{"compound": "Ta at the Σ5 (001) twist grain boundary in fcc Rh", "system": "1.38 solute atoms per nm²", "method": "DFT (PBEsol)", "remark": "the same calculation in r2SCAN missed its lab check", "min. E_seg, E(most stable segregation site) − E(most stable site in bulk Rh) [eV]": -0.19}
{"compound": "O diffusion along the coincidence interface of Rh(111) with two sheets of graphene", "system": "near-coincidence match of 13:16 surface cells, in-plane rotation 13.9°, misfit accommodated by straining graphene -1.6% and -1.6%", "method": "RPBE+D4", "remark": "the same calculation in r2SCAN missed its lab check; an idealized interface; its dispersion energy is unsure", "E_segr vs the solute in its ground-state site in bulk Rh (<0 = bound) [eV]": -3.33}
{"compound": "migration of hydrogen in the plane of the coincidence interface between Rh(111) and the Ti-terminated (111) face of TiN", "system": "16:13 surface unit cells, twist angle 13.9°, in-plane strain in TiN of -0.4% and -0.4%", "method": "DFT (PBEsol)", "remark": "the same calculation in r2SCAN missed its lab check; an idealized interface", "E_segr vs the solute in its ground-state site in bulk Rh (<0 = bound) [eV]": -0.32}
{"compound": "O diffusion along the coincidence interface of Rh(111) with O-terminated α-quartz SiO2(0001)", "system": "13:4 surface unit cells, twist angle 13.9°, in-plane strain in SiO2 of -1.5% and -1.5%", "method": "r2SCAN meta-GGA", "remark": "this method missed its lab check; an idealized interface", "E_segr vs the solute in its ground-state site in bulk Rh (<0 = bound) [eV]": -2.04}
{"compound": "H diffusion along the coincidence interface of Rh(111) with Al-terminated α-Al2O3(0001)", "system": "matched at 3:1 surface cells, rotated by 30°, Al2O3 strained by -2.2% and -2.2%", "method": "DFT (PBEsol)", "remark": "the same calculation in r2SCAN missed its lab check; an idealized interface; the cell's two interfaces act on each other across the thin layer", "E_segr vs the solute in its ground-state site in bulk Rh (<0 = bound) [eV]": 0.02}
{"compound": "C diffusion along the coincidence interface of Rh(111) with Si-terminated 3C-SiC(111)", "system": "4:3 surface unit cells, twist angle 30°, in-plane strain in SiC of 0.7% and 0.7%", "method": "r2SCAN meta-GGA", "remark": "this method missed its lab check; an idealized interface", "E_segr vs the solute in its ground-state site in bulk Rh (<0 = bound) [eV]": -0.39}